DFT results

Within GGA-PBEsol, a neutral antimony vacancy (next to 3 Al and 1 Ga) in AlGaSb2 [No. 160] (28-atom host supercell) is found to have an avg. 1NN radial relaxation around the defect (+ outward, − inward) of -0.428 angstrom and a max. displacement of host atoms of 0.481 angstrom.
A neutral Sb vacancy in TlSbPBr [R3m] (28-atom cell) was studied in GGA-PBEsol, where its avg. 1NN radial relaxation around the defect (+ outward, − inward) equals 0.092 angstrom and its max. displacement of host atoms equals 0.113 angstrom.
A neutral Se vacancy (site 1 of 3) in γ-In2Se3 [P61] (30-atom cell) was studied in GGA-PBEsol, where its avg. 1NN radial relaxation around the defect (+ outward, − inward) equals -0.157 angstrom and its max. displacement of host atoms equals 0.736 angstrom.
A neutral Al vacancy (4-fold site) in Mg2GaAl3O8 [C2/m] (28-atom cell) was studied in GGA-PBE, where its avg. 1NN radial relaxation around the defect (+ outward, − inward) equals 0.191 angstrom and its max. displacement of host atoms equals 0.264 angstrom.
A neutral germanium vacancy (site 1 of 2) in 4H-CGe [No. 186] (biaxial ε_∥ = -2% on (0001), 32 atoms/cell) was studied in GGA-PBEsol, where its avg. 1NN radial relaxation around the defect (+ outward, − inward) equals 0.145 angstrom and its max. displacement of host atoms equals 0.165 angstrom.
Within r²SCAN, a neutral indium vacancy (site 3 of 6) in As5In6P [No. 8] (36-atom host supercell) is found to have an avg. 1NN radial relaxation around the defect (+ outward, − inward) of -0.307 angstrom and a max. displacement of host atoms of 0.331 angstrom.
Within GGA-PBE, a neutral sulfur vacancy (next to 4 Cd) in Cd5MgS3Te3 [No. 6] (24-atom host supercell) is found to have an avg. 1NN radial relaxation around the defect (+ outward, − inward) of -0.110 angstrom and a max. displacement of host atoms of 0.758 angstrom.
A neutral titanium vacancy in Co3GeSi2Ti3 [No. 157] (27-atom host supercell) was studied in r²SCAN, where its avg. 1NN radial relaxation around the defect (+ outward, − inward) equals -0.094 angstrom and its max. displacement of host atoms equals 0.388 angstrom.
A neutral germanium vacancy in GeMoSi [No. 107] (27-atom host supercell) was studied in GGA-PBEsol, where its avg. 1NN radial relaxation around the defect (+ outward, − inward) equals -0.022 angstrom and its max. displacement of host atoms equals 0.183 angstrom.
Within GGA-PBE, a neutral Mo vacancy (site 1 of 2) in TaMoN2 [P3m1] (32-atom cell) is found to have an avg. 1NN radial relaxation around the defect (+ outward, − inward) of 0.046 angstrom and a max. displacement of host atoms of 0.164 angstrom.
A neutral gallium vacancy (3-fold site) in CGa2S [No. 160] (28-atom host supercell) was studied in LDA, where its avg. 1NN radial relaxation around the defect (+ outward, − inward) equals 0.250 angstrom and its max. displacement of host atoms equals 0.250 angstrom.
A neutral antimony antisite on the selenium site (6-fold site) in Sb2Se2Te [No. 160] (biaxial ε_∥ = +3% on (0001), 35 atoms/cell) was studied in PBE+D3(BJ), where its avg. 1NN radial relaxation around the defect (+ outward, − inward) equals 0.030 angstrom and its max. displacement of host atoms equals 0.144 angstrom.
A neutral phosphorus vacancy in antifluorite PRh2 (24-atom host supercell) was studied in GGA-PBEsol, where its avg. 1NN radial relaxation around the defect (+ outward, − inward) equals 0.007 angstrom and its max. displacement of host atoms equals 0.120 angstrom.
A neutral zinc antisite on the magnesium site in MgN4Si2Zn [No. 7] (32-atom host supercell) was studied in GGA-PBEsol, where its avg. 1NN radial relaxation around the defect (+ outward, − inward) equals -0.027 angstrom and its max. displacement of host atoms equals 0.044 angstrom.
Within GGA-PBE, a neutral lanthanum vacancy in In3La [No. 221] (32-atom host supercell) is found to have an avg. 1NN radial relaxation around the defect (+ outward, − inward) of -0.123 angstrom and a max. displacement of host atoms of 0.123 angstrom.
A neutral W vacancy in MoWSe4 [P-6m2] (24-atom cell) was studied in rev-vdW-DF2, where its avg. 1NN radial relaxation around the defect (+ outward, − inward) equals -0.023 angstrom and its max. displacement of host atoms equals 0.066 angstrom.